Calculated properties

formula	space group	system	theory	remark	result
EtNH2 adsorbed on amorphous Al2O3 with 7.2 OH per nm²	-	non-dissociative adsorption, θ = 0.90 nm⁻²	r2SCAN+rVV10	one small patch, and a learned potential made the glass; the surface is metastable, as it has a lower form	deformation energy of the surface 0.47 eV; deformation energy of the adsorbate 0.02 eV; interaction energy of the deformed adsorbate and surface -1.97 eV; nonlocal dispersion term of the adsorption energy -0.23 eV
thermal ALD of iridium on Ir(111) with IrH(PF<sub>3</sub>)<sub>4</sub> as the precursor, followed by O<sub>2</sub> and then NH<sub>3</sub>	-	doses: 10 Pa for 2 s then 100 Pa for 10 s then 100 Pa for 10 s, with 5 s purges	a mean-field microkinetic model on optB88-vdW//rev-vdW-DF2 (worse than guessing on published processes)	this model missed its lab check; etching; that may be false, as this functional puts deposition too far uphill; the outcome rests on a by-product's vapour pressure, which is very unsure; etching may be this functional's error	net Ir growth per cycle (400 °C) -1.4 atoms/nm²
the reaction CH3NH2* → CH3NH* + H* on Al-terminated Al3Ta(110)	-	-	rev-vdW-DF2	-	N-H distance in the transition state (breaking bond) 1.54 Å; magnitude of the transition state's imaginary frequency (rigid slab) 1210 cm-1; net Bader charge on the adsorbate in the transition state -0.90 e; zero-point correction to the forward barrier -0.26 eV
amorphous phase of In-Ga-Zn-O with 2:1:1 cation stoichiometry	-	O atom (bonded to 1 In, 1 Ga and 2 Zn at 1.91 to 2.16 Å), pristine, quenched model 3	LAK on r2SCAN geometries	such values missed their lab check; a learned potential made the glass	quadrupole coupling C_Q of ¹⁷O -2.87 MHz
Al<sub>2</sub>SiO<sub>5</sub> in the amorphous state	-	one He atom, one amorphous cell, at its Al4Si2O6 ring bottleneck, nearest atom 1.73 Å from the center in the gas-free matrix, minimum penetrant–matrix distance He–O 2.11 Å	r2SCAN on r2SCAN+rVV10 geometries	not checked against measurements; a learned potential made the glass	barrier to permeation (highest point of the easiest path through the glass, relative to the free gas) 0.99 eV; barrier to diffusion (highest point of the easiest path through the glass, relative to the lowest site) 0.95 eV
cubic titanium(III) nitride	No. 225	Ta on the Ti site (Ta<sub>Ti</sub>), element-rich limits at μ<sub>i</sub> = μ<sub>i</sub>(pure element) or where a vacancy formation energy reaches zero, other compounds neglected	optB86b-vdW on r2SCAN geometries	not checked against measurements	solution energy (Ti-rich, Ta from bulk Ta) 0.61 eV; solution energy (N-rich, Ta from bulk Ta) -1.91 eV
a-Si<sub>2</sub>N<sub>2</sub>O (1.7 NH<sub>2</sub> nm⁻², 3.4 OH nm⁻², 3.4 NH nm⁻²)	-	etch step (*NH)2(*O)SiF + HF(g) + NH3(g) → (*NH)(*O)SiF2 + *NH2 + NH3(g) (HF breaking the Si-N back bond, with NH3 as the proton's relay), on the Si atom starting with Si–F (1.59 Å), Si–O (1.64 Å) and Si–N (1.69, 1.71 Å) bonds, rupture of the 1.71 Å bond, 1.18 nm² per cell	HSE06-D3(BJ)//r2SCAN+rVV10	one patch of a glass that a learned potential made; one site of one small amorphous model; the surface is metastable, as it has a lower form	computed gap of the thin slab with its surface states (before the step) 5.19 eV; highest occupied level of the slab (before the step, relative to vacuum) -6.20 eV; lowest unoccupied level of the slab (before the step, relative to vacuum) -1.02 eV
isolated neutral O–Ag diatomic system	-	ΔE = E<sub>pair</sub> − ΣE_atom, lowest electronic state identified	scalar-relativistic r2SCAN	not checked against measurements	interaction energy (0.5 Å apart) 759.4 eV; interaction energy (0.6 Å apart) 412.7 eV; interaction energy (0.7 Å apart) 232.4 eV; interaction energy (0.8 Å apart) 136.4 eV; interaction energy (0.9 Å apart) 82.22 eV; interaction energy (1 Å apart) 49.86 eV
monoclinic gallia	-	Zn on the Ga site (Zn<sub>Ga</sub>), tetrahedral Ga position, defect charge -1, defect conc. 1E20/cm³, carrier–phonon scattering omitted	r2SCAN + T-matrix and Boltzmann transport	this method missed its lab check on dopants that give free carriers; the defect's scattering is probably a little low; the longest shear waves are probably too slow	mean phonon-defect scattering rate from the force-constant change alone (1 THz) 0.086 ns⁻¹
sigma-5 (210)[001] symmetric tilt grain boundary in fcc Al with Bi impurity	-	energetically preferred site, 0.89 nm² of boundary area per solute atom	DFT (r2SCAN)	-	shortest Bi-Al distance from the solute 3.03 Å; Voronoi volume of the Bi solute 21.7 Å³
BN adsorbed on Co/Si-terminated CoSi(100)	-	-	r2SCAN+rVV10//rev-vdW-DF2	the same calculation in rev-vdW-DF2 missed its lab check; the slab's lower magnetic state isn't used	formation energy (against BH3(g), NH3(g) and H2(g)) -0.46 eV
aqueous MoO<sub>2</sub>(OH)-OMoO<sub>2</sub>OH + H<sub>3</sub>PO<sub>4</sub> reaction (Mo–O cleavage, MoO<sub>3</sub> cluster model)	-	explicit solvation by 3 further H2O, 1 mol dm⁻³ etchant, mechanism in which the metal first coordinates the new ligand	LC-ωPBE-D3(BJ)/SMD//B3LYP-D4	this method missed its lab check; the metal has fewer neighbors than in many solids, so may react far more easily than its film; the metal may hold too few waters; ωB97M-V's barriers on metals are below measured ones; forms with a further bridge, which can be much lower, were left out	Gibbs energy barrier at 25 °C (largest rise from the reactants or any minimum reached first) 21.4 kJ/mol; log10 of the Eyring rate per bond in s⁻¹ (25 °C, 1 mol/L of etchant) 9.0